Computed values

With r2SCAN, we obtain for K2P2O5F2 in C2/c an energy spacing of the two uppermost valence bands of 0.00 eV. With r2SCAN, we obtain for BaLaGa<sub>4</sub> intermetallic in Immm, #71 a C<sub>11</sub> of 118 GPa, a C<sub>12</sub> of 33.9 GPa, a C<sub>13</sub> of 24.8 GPa, a C<sub>22</sub> of 119 GPa, a C<sub>23</sub> of 29.2 GPa and a C<sub>33</sub> of 89.7 GPa. Calculations on C16H13IN2O in P-1 with r²SCAN + spin-orbit coupling yield a VB spin splitting of 0.00 meV, a k-linear spin-splitting coefficient of the valence band of 0.00 eV Å, a spin splitting of the conduction band of 0.00 meV and a coefficient α of the linear-in-k spin splitting in the conduction band of 0.00 eV Å. Calculations on scandium trialuminide in I4/mmm, #139 with r2SCAN (remark: metallic, and in good metals electrons carry most of the heat) yield a B/G ratio of 1.27, a longitudinal wave speed c<sub>L</sub> of 7.86 km/s, a transverse speed of sound of 4.87 km/s, an average sound velocity of 5.37 km/s, a Debye temperature of 618 K and a minimum lattice thermal conductivity κ<sub>min</sub> of 1.5 W/(m K).